Compound & System & Functional & Remark & Result \\
\hline
clean W(110) & surface W atom (bonded to 10 W, and to 2 C of the adsorbate; 0.1 Å above the adsorbate-free surface's top heavy atom) beside intact adsorbed hexafluoroacetylacetone (enol), coverage 0.88 per nm² & RPBE ΔSCF on r²SCAN+rVV10 geometries & its lab check passed, but had no case like this & Fermi-referenced W 4f7/2 XPS binding energy calibrated to a single measured peak 31.30 eV; W 4f7/2 core-level shift with respect to the substrate line -0.09 eV \\
amorphous HfO$_2$ layer contacted on both sides by W(110) & W atom (bonded to 10 W at 2.61 to 3.24 Å and 2 Hf at 3.18 to 3.32 Å; in the electrode's outer plane) in a stack & r²SCAN ΔSCF & atoms' shifts narrowly missed their lab check; one small model of the interface; the stack has a lower, rebuilt form & XPS binding energy of W 4f7/2 with respect to the Fermi level, calibrated to a single experimental line 30.62 eV; W 4f chemical shift from the mean binding energy in the electrode interior -0.46 eV \\